Calculated properties

Crystal; System; Theory; Remark; Result
reaction CH3OH* → CH3* + OH* on Ir(111) precovered with 1.9 hfac per nm²; 1.61 nm² cell, hfac: hexafluoroacetylacetonate; harmonic transition-state theory on r²SCAN+rVV10//rev-vdW-DF2; the same calculation in rev-vdW-DF2 missed its lab check on clean surfaces' barriers; "log10 of the forward rate constant in s⁻¹ (200 °C) -10.1; log10 of the forward rate constant in s⁻¹ (300 °C) -6.1; log10 of the forward rate constant in s⁻¹ (400 °C) -3.2; log10 of the reaction probability per collision from the gas (300 °C, if the layer doesn't block it) -12.8"
CH3CH2I* → CH3CHI* + H* on Ru(0001) at a p-cymene precoverage of 0.6 nm⁻²; 1.59 nm² cell, cymene: p-cymene; harmonic transition-state theory on r²SCAN+rVV10//rev-vdW-DF2; "the same calculation in rev-vdW-DF2 missed its lab check on clean surfaces' barriers; only an estimate, as no saddle converged; further bonds break past the saddle"; "log10 of the forward rate constant in s⁻¹ (200 °C) -1.0; log10 of the forward rate constant in s⁻¹ (300 °C) 1.5; log10 of the forward rate constant in s⁻¹ (400 °C) 3.2"
the reaction Rh(C2H4)2(acac)* → Rh(C2H4)2* + acac* on Rh(111) precovered with 5.7 NH per nm²; 1.57 nm² cell, acac: acetylacetonate; harmonic transition-state theory on r²SCAN+rVV10//rev-vdW-DF2; "the same calculation in rev-vdW-DF2 missed its lab check on clean surfaces' barriers; the barrier may be far too high, as the path may not begin at the reactant's lowest pose; the slab's lower magnetic state isn't used; may be too fast, as any rise to the separated fragments isn't counted"; "log10 of the forward rate constant in s⁻¹ (200 °C) 6.0; log10 of the forward rate constant in s⁻¹ (300 °C) 7.0; log10 of the forward rate constant in s⁻¹ (400 °C) 7.7"
chlorine-assisted abstraction CH3OH* + Cl* → CH3O* + HCl* on Mo(321) precovered with 7.2 Cl per nm²; 1.11 nm² of surface per periodic cell; harmonic transition-state theory on r²SCAN+rVV10//rev-vdW-DF2; "the same calculation in rev-vdW-DF2 missed its lab check on clean surfaces' barriers; the barrier may be too high, as the path starts above the reactants' lowest state"; "log10 of the forward rate constant in s⁻¹ (200 °C, per site at unit coverages) 0.7; log10 of the forward rate constant in s⁻¹ (300 °C, per site at unit coverages) 2.7; log10 of the forward rate constant in s⁻¹ (400 °C, per site at unit coverages) 4.1; log10 of the backward rate constant in s⁻¹ (300 °C, per site at unit coverages) 8.3"
the reaction Cu(CF2C(O)CHC(CF3)O)(cod)* → Cu(CF2C(O)CHC(CF3)O)* + cod* on Al/Cu-terminated η2-CuAl(001) (axes b < c < a); cod: 1,5-cyclooctadiene; harmonic transition-state theory on r²SCAN+rVV10//rev-vdW-DF2; "the same calculation in rev-vdW-DF2 missed its lab check on barriers; only an estimate, as no saddle converged"; "log10 of the forward rate constant in s⁻¹ (200 °C) 3.3; log10 of the forward rate constant in s⁻¹ (300 °C) 5.0; log10 of the forward rate constant in s⁻¹ (400 °C) 6.2; log10 of the backward rate constant in s⁻¹ (300 °C, per site at unit coverages) 2.2"